First-principles data

## Cu2AsS3 (space group Cc, #9)
r2SCAN meta-GGA results
mean Cu Bader volume: 13.3 Å³
mean As Bader volume: 17.9 Å³
mean S Bader volume: 22.6 Å³

## Eu2Co(SO4)2(TeO3)2 (space group P-1)
r2SCAN+U results
mean Eu Bader volume: 15.2 Å³
mean Co Bader volume: 8.5 Å³
mean Te Bader volume: 19.0 Å³
mean S Bader volume: 3.5 Å³
mean O Bader volume: 15.0 Å³

## BaCaAg2Au2 (space group P-3m1, #164)
r2SCAN meta-GGA results
mean Ba Bader volume: 28.8 Å³
mean Ca Bader volume: 13.8 Å³
mean Ag Bader volume: 25.0 Å³
mean Au Bader volume: 30.9 Å³

## C22H24N4O4Zn (space group P-1, #2)
r2SCAN+rVV10 results
mean N Bader volume: 14.6 Å³
mean H Bader volume: 6.7 Å³
mean Zn Bader volume: 8.9 Å³
mean C Bader volume: 10.2 Å³
mean O Bader volume: 14.9 Å³

## Y5BiSe4 (space group C2/m, #12)
r2SCAN+rVV10 results
mean Y Bader volume: 16.4 Å³
mean Bi Bader volume: 40.3 Å³
mean Se Bader volume: 32.1 Å³

## HfPtZn2 (space group Cmcm, #63)
r2SCAN meta-GGA results
mean Hf Bader volume: 13.5 Å³
mean Pt Bader volume: 23.3 Å³
mean Zn Bader volume: 14.0 Å³

## Sr2Ir3Ga9 (space group C2/c, #15)
r2SCAN meta-GGA results
mean Sr Bader volume: 16.9 Å³
mean Ir Bader volume: 23.5 Å³
mean Ga Bader volume: 15.7 Å³

## BiGaRuO6 (space group P42nm, #102)
r2SCAN meta-GGA results
mean Bi Bader volume: 13.4 Å³
mean Ga Bader volume: 7.2 Å³
mean Ru Bader volume: 10.5 Å³
mean O Bader volume: 12.1 Å³

## Fe4IrGa (space group P4/mmm)
r2SCAN meta-GGA results
mean Fe Bader volume: 11.2 Å³
mean Ir Bader volume: 18.1 Å³
mean Ga Bader volume: 12.8 Å³

## CaGdCuS3 (space group Cmcm)
r2SCAN meta-GGA results
mean Ca Bader volume: 13.9 Å³
mean Gd Bader volume: 16.1 Å³
mean Cu Bader volume: 13.2 Å³
mean S Bader volume: 27.6 Å³

## Rb4KH5 (space group Immm, #71)
r2SCAN+rVV10 results
mean Rb Bader volume: 31.5 Å³
mean K Bader volume: 24.8 Å³
mean H Bader volume: 20.8 Å³

## LiBaYCl6 (space group P-31c)
r2SCAN+rVV10 results
mean Li Bader volume: 3.7 Å³
mean Ba Bader volume: 28.0 Å³
mean Y Bader volume: 13.9 Å³
mean Cl Bader volume: 34.8 Å³

## CaHfAu4 (space group P4/mmm, #123)
r2SCAN meta-GGA results
mean Ca Bader volume: 12.1 Å³
mean Hf Bader volume: 13.2 Å³
mean Au Bader volume: 23.0 Å³

## Nb3S5 (space group P1)
r2SCAN meta-GGA results
mean Nb Bader volume: 13.0 Å³
mean S Bader volume: 21.6 Å³

## CrVO4-type indium phosphate (space group Cmcm, #63)
r2SCAN meta-GGA results
mean In Bader volume: 12.0 Å³
mean P Bader volume: 2.8 Å³
mean O Bader volume: 14.7 Å³

## Y4NiS3 (space group P2/c, #13)
r2SCAN meta-GGA results
mean Y Bader volume: 15.6 Å³
mean Ni Bader volume: 28.3 Å³
mean S Bader volume: 27.4 Å³

## La2CuSnO6 (space group P21/m)
r2SCAN+U results
mean La Bader volume: 17.8 Å³
mean Cu Bader volume: 9.0 Å³
mean Sn Bader volume: 9.8 Å³
mean O Bader volume: 12.7 Å³

## PdSi2 (space group Cmce)
r2SCAN meta-GGA results
mean Pd Bader volume: 17.5 Å³
mean Si Bader volume: 14.4 Å³

## Na2SrCl4 (space group Cmcm)
r2SCAN+rVV10 results
mean Na Bader volume: 8.9 Å³
mean Sr Bader volume: 18.9 Å³
mean Cl Bader volume: 33.3 Å³

## ZrTi5Ir6 (space group Immm, #71)
r2SCAN meta-GGA results
mean Zr Bader volume: 12.6 Å³
mean Ti Bader volume: 9.0 Å³
mean Ir Bader volume: 21.0 Å³

## NdRuGe (space group P4/nmm)
r2SCAN meta-GGA results
mean Nd Bader volume: 22.8 Å³
mean Ru Bader volume: 18.4 Å³
mean Ge Bader volume: 22.4 Å³

## YRuRhGa2 (space group I-4m2, #119)
r2SCAN meta-GGA results
mean Y Bader volume: 15.7 Å³
mean Ru Bader volume: 21.1 Å³
mean Rh Bader volume: 20.6 Å³
mean Ga Bader volume: 15.8 Å³

## CoNi2Pt8 (space group C2/m, #12)
r2SCAN meta-GGA results
mean Co Bader volume: 9.7 Å³
mean Ni Bader volume: 10.0 Å³
mean Pt Bader volume: 15.9 Å³

## ZnBeS2 (space group Pna21, #33)
r2SCAN meta-GGA results
mean Zn Bader volume: 12.7 Å³
mean Be Bader volume: 2.0 Å³
mean S Bader volume: 26.3 Å³

## Ca2RuCu3Ga4 (space group P-4m2, #115)
r2SCAN meta-GGA results
mean Ca Bader volume: 13.6 Å³
mean Ru Bader volume: 21.5 Å³
mean Cu Bader volume: 17.4 Å³
mean Ga Bader volume: 18.2 Å³

## CaAu2F8 (space group I422, #97)
r2SCAN meta-GGA results
mean Ca Bader volume: 11.6 Å³
mean Au Bader volume: 16.8 Å³
mean F Bader volume: 14.4 Å³

## V5Ga2C3 (space group R-3m, #166)
r2SCAN meta-GGA results
mean V Bader volume: 9.0 Å³
mean Ga Bader volume: 17.8 Å³
mean C Bader volume: 10.5 Å³

## KCeTeBr2 (space group Cmcm)
r2SCAN+rVV10 results
mean K Bader volume: 21.6 Å³
mean Ce Bader volume: 22.2 Å³
mean Te Bader volume: 49.6 Å³
mean Br Bader volume: 42.9 Å³

## HfNbMnFe (space group F-43m, #216)
r2SCAN meta-GGA results
mean Hf Bader volume: 13.2 Å³
mean Nb Bader volume: 14.9 Å³
mean Mn Bader volume: 15.3 Å³
mean Fe Bader volume: 15.6 Å³

## saltonseaite (K3NaMnCl6) (space group R-3c, #167)
r2SCAN+U+rVV10 results
mean K Bader volume: 20.6 Å³
mean Na Bader volume: 9.5 Å³
mean Mn Bader volume: 11.1 Å³
mean Cl Bader volume: 32.8 Å³

## RuAsO4 (space group I41md, #109)
r2SCAN meta-GGA results
mean Ru Bader volume: 11.3 Å³
mean As Bader volume: 6.8 Å³
mean O Bader volume: 10.6 Å³

## Ni4SbAs (space group Imma, #74)
r2SCAN meta-GGA results
mean Ni Bader volume: 11.8 Å³
mean Sb Bader volume: 19.2 Å³
mean As Bader volume: 15.4 Å³